Crystal & Method & Result \\
\hline
ilmenite-type CaSnO$_{3}$ (10$\bar{1}$4) with a Ta (110) overlayer & r2SCAN+rVV10 & shortest distance across 1.99 Å; interface dipole 1.08 eV \\
SrBi$_{2}$O$_{4}$ (100) with a TiW (110) [bcc (110)] overlayer & r2SCAN+rVV10 & shortest distance across 1.88 Å; interface dipole 2.79 eV \\
MoO$_{3}$ (100) with a NiSi (001) overlayer & r2SCAN+rVV10 & shortest distance across 1.62 Å; interface dipole -2.02 eV \\
Rb$_{2}$SnCl$_{6}$ (110) with a NiSi$_{2}$ (111) overlayer & r2SCAN+rVV10 & shortest distance across 2.14 Å; interface dipole 0.19 eV \\
Pm-3m BaMoO3(100) on P-62m TaN(11-20) & r2SCAN+rVV10 & shortest distance across 2.01 Å \\
Pm-3m TmIn3(100) on I-43d Bi4Si3O12(100) & r2SCAN+rVV10 & shortest distance across 1.99 Å; interface dipole -1.12 eV \\
AgTaF$_{6}$ (001) with a Hf$_{3}$Te$_{2}$ (001) overlayer & r2SCAN+rVV10 & shortest distance across 2.80 Å; interface dipole -1.07 eV \\
CdBr$_{2}$ (0001) [4H polytype] with a LaPb$_{3}$ (111) overlayer & r2SCAN+rVV10 & shortest distance across 3.29 Å; interface dipole -0.28 eV \\
SnO (001) with a NdZn (110) overlayer & r2SCAN+rVV10 & shortest distance across 3.08 Å; interface dipole -0.46 eV \\
rhombohedral InSe (0001) with a TiSi$_{2}$ (010) [Cmcm] overlayer & r2SCAN+rVV10 & shortest distance across 2.60 Å; interface dipole -0.44 eV \\
PbBrF (001) with a Co$_{2}$FeGa (100) overlayer & r2SCAN+rVV10 & shortest distance across 2.55 Å; interface dipole -0.28 eV \\
Fm-3m ScSb(100) on P63mc InN(11-20) & r2SCAN+rVV10 & shortest distance across 2.06 Å; interface dipole -0.07 eV \\